InGa2AlAs4 (space group Pm, no. 6) | HSE06 (remark: doubtful) | theoretical largest spacing between adjacent energy levels near the Fermi level: 0.857 eV
SnSi3C4 (space group P3m1, no. 156) | HSE06@PBE | theoretical largest spacing between adjacent energy levels near the Fermi level: 1.953 eV | theoretical energy of the lowest unoccupied state relative to the highest occupied state: 1.953 eV